Task: estimate the HSE06@PBE result for GaBP2 [R3m] (+3.6% shear strain between [0001] and [1-100]).
Answer: computed minimum direct band gap 2.087 eV

Experimentally, MgSe (zincblende, F-43m) has a band gap of 4.0 eV.
Q: What does mBJ give for rock-salt MgSe [Fm-3m]?
A: The computed minimum direct band gap is 3.806 eV.

Q: What does HSE06@PBE give for GaAlBP3 [P3m1]?
A: The computed minimum direct band gap is 1.921 eV.

Q: What does HSE06 give for ordered Sc0.5In0.5N [#123]?
A: The computed minimum direct band gap is 2.127 eV.

In the lab, ZnO (F-43m) shows a band gap of 3.27 eV (zinc blende).
Q: What does GW (G0W0@PBE) give for zinc-blende ZnO?
A: The computed minimum direct band gap is 1.797 eV.

Task: estimate the LDA result for NaTaN2 [#166] ((11-20)-plane biaxial strain: -2.4%).
Answer: computed minimum direct band gap 1.605 eV

Experimentally, CaSe (NaCl structure, Fm-3m) has a smallest direct gap of 4.9 eV (2 K, at X).
Q: What does LDA give for calcium selenide [#194]?
A: The computed minimum direct band gap is 2.397 eV.

Task: estimate the HSE06 result for Ga3As2Sb [#119].
Answer: computed minimum direct band gap 0.895 eV